Compound & Symmetry & Theory & Remark & Result & lab value \\
\hline
hexagonal Zr₅VSb₃ & P6₃/mcm, no. 193 & r2SCAN & - & maximum magnetic moment on an individual atom 2.04 μB; magnetisation μ0M 0.00 T; Fermi-level spin polarization magnitude 0.0 %; E(lowest non-FM order) − E(FM) -107 meV per magnetic atom & - \\
triclinic Fe₄Br₂Cl₁₃ & P1̄, no. 2 & r2SCAN+rVV10 & - & maximum magnetic moment on an individual atom 3.96 μB; magnetisation μ0M 0.00 T; E(lowest non-FM order) − E(FM) -4 meV per magnetic atom & - \\
orthorhombic Ca₂NiCoN₂ & Pmmm, no. 47 & r2SCAN & - & maximum magnetic moment on an individual atom 1.38 μB; magnetisation μ0M 0.00 T; E(lowest non-FM order) − E(FM) -142 meV per magnetic atom & - \\
hexagonal RbVI₃ & P6₃/mmc, no. 194 & PBE & - & maximum magnetic moment on an individual atom 2.51 μB; magnetisation μ0M 0.00 T; E(lowest non-FM order) − E(FM) -106 meV per magnetic atom & ordered moment 1.4 μB (for V, extrapolated to 0 K) \\
CaCrN2 & P4/nmm & PBE & - & maximum magnetic moment on an individual atom 1.34 μB; magnetisation μ0M 0.00 T; Fermi-level spin polarization magnitude 0.0 %; E(lowest non-FM order) − E(FM) -16 meV per magnetic atom & - \\
monoclinic KNiFeCl₆ & P2₁/m, no. 11 & r2SCAN+U+rVV10 & - & maximum magnetic moment on an individual atom 3.99 μB; magnetisation μ0M 0.00 T; E(lowest non-FM order) − E(FM) -133 meV per magnetic atom & - \\
Sc3Ti2Ga3 & P63/mcm & PBE & - & maximum magnetic moment on an individual atom 0.41 μB; magnetisation μ0M 0.00 T; Fermi-level spin polarization magnitude 0.0 %; E(lowest non-FM order) − E(FM) -5 meV per magnetic atom & - \\
orthorhombic BaEr₆Ir₂Po₂ & Imm2, no. 44 & r2SCAN & 4f moments left out & maximum magnetic moment on an individual atom 0.14 μB; magnetisation μ0M 0.05 T; Fermi-level spin polarization magnitude 17 % & - \\
monoclinic LiZn₂V₃O₈ & C2/m, no. 12 & r2SCAN+U & - & maximum magnetic moment on an individual atom 1.40 μB; magnetisation μ0M 0.00 T; E(lowest non-FM order) − E(FM) -1 meV per magnetic atom & - \\
tetragonal CoGa₂Se₄ & I4̄, no. 82 & r2SCAN & - & maximum magnetic moment on an individual atom 2.35 μB; magnetisation μ0M 0.00 T; E(lowest non-FM order) − E(FM) -14 meV per magnetic atom & - \\
tetragonal NaEuAu₅Si₃ & P4mm, no. 99 & r2SCAN & - & maximum magnetic moment on an individual atom 6.83 μB; magnetisation μ0M 0.41 T; Fermi-level spin polarization magnitude 24 %; E(lowest non-FM order) − E(FM) 0.0 meV per magnetic atom & - \\
monoclinic Sr₄ZnCrO₄(CO₃)₂ & C2, no. 5 & r2SCAN+U+rVV10 & - & maximum magnetic moment on an individual atom 2.90 μB; magnetisation μ0M 0.00 T; E(lowest non-FM order) − E(FM) -7 meV per magnetic atom & - \\
PuB12 & Fm-3m & r2SCAN & - & maximum magnetic moment on an individual atom 4.24 μB; magnetisation μ0M 0.50 T; Fermi-level spin polarization magnitude 17 %; E(lowest non-FM order) − E(FM) 103 meV per magnetic atom & - \\
rhombohedral SnVF₆ & R3̄, no. 148 & r2SCAN+U & - & maximum magnetic moment on an individual atom 0.83 μB; magnetisation μ0M 0.00 T; E(lowest non-FM order) − E(FM) -1 meV per magnetic atom & - \\
Ag2FeSnS4 & I-42m & HSE06 & - & maximum magnetic moment on an individual atom 3.47 μB; magnetisation μ0M 0.00 T & - \\
tetragonal TlNiCoSe₂ & I4̄m2, no. 119 & r2SCAN+rVV10 & - & maximum magnetic moment on an individual atom 1.97 μB; magnetisation μ0M 0.00 T; Fermi-level spin polarization magnitude 0.0 %; E(lowest non-FM order) − E(FM) -12 meV per magnetic atom & - \\
tetragonal LiCr₂F₆ & P4₂nm, no. 102 & r2SCAN+U & - & maximum magnetic moment on an individual atom 3.10 μB; magnetisation μ0M 0.00 T; E(lowest non-FM order) − E(FM) -1 meV per magnetic atom & - \\
L21 GdPd₂In & - & PBE & - & maximum magnetic moment on an individual atom 6.97 μB; magnetisation μ0M 0.00 T; Fermi-level spin polarization magnitude 0.0 %; E(lowest non-FM order) − E(FM) -5 meV per magnetic atom & - \\
double perovskite La₂CoFeO₆ & R3̄, no. 148 & PBE & - & maximum magnetic moment on an individual atom 3.42 μB; magnetisation μ0M 0.00 T; E(lowest non-FM order) − E(FM) -35 meV per magnetic atom & - \\
tetragonal Ba₂AgIrO₆ & I4/m, no. 87 & r2SCAN & - & maximum magnetic moment on an individual atom 1.03 μB; magnetisation μ0M 0.00 T & - \\
orthorhombic VIrAs & Pnma, no. 62 & r2SCAN & - & maximum magnetic moment on an individual atom 2.01 μB; magnetisation μ0M 0.00 T; E(lowest non-FM order) − E(FM) -193 meV per magnetic atom & - \\
GdWP & P-62m & r2SCAN & - & maximum magnetic moment on an individual atom 6.97 μB; magnetisation μ0M 1.25 T; Fermi-level spin polarization magnitude 63 % & - \\
triclinic Rb₂PdCr₉S₁₆ & P1̄, no. 2 & r2SCAN & - & maximum magnetic moment on an individual atom 2.77 μB; magnetisation μ0M 0.00 T; E(lowest non-FM order) − E(FM) -20 meV per magnetic atom & - \\
Ni3Co2Se5 & C2 & r2SCAN & - & maximum magnetic moment on an individual atom 2.07 μB; magnetisation μ0M 0.00 T; Fermi-level spin polarization magnitude 42 % & - \\